First-principles data

[BEEF-vdW] SrCuO2 [Cmcm], Ru substituting for Cu, 1 in 8: mean density of states in a window of roughly ±0.4 eV centred on EF = 0.254 states/eV per atom, largest on-site spin moment = 2.091 Bohr magnetons
[GGA-PBEsol] AuCuSn2U2 [No. 187], Ga_Sn (next to 2 Au, 3 Cu and 6 U), 8.33% Ga substitution: mean density of states in a window of roughly ±0.4 eV centred on EF = 1.470 states/eV per atom, spin polarization near the Fermi level = 37.91 %, M_tot per cell = 30.74 Bohr magnetons, largest on-site spin moment = 1.889 Bohr magnetons
[HSE06+D3(BJ)] 1T'-TaTe2, I_Te (site 2 of 3), sublattice concentration 1/18 (remark: doubtful: the cells may differ in a second way, such as a distortion that only some of them made, so their differences needn't come from the stated change): mean density of states in a window of roughly ±0.4 eV centred on EF = 0.253 states/eV per atom
[HSE] IrLa4SSe2 [No. 10], neutral Va_Ir, calculated in a cell of 32 atoms: mean density of states in a window of roughly ±0.4 eV centred on EF = 0.529 states/eV per atom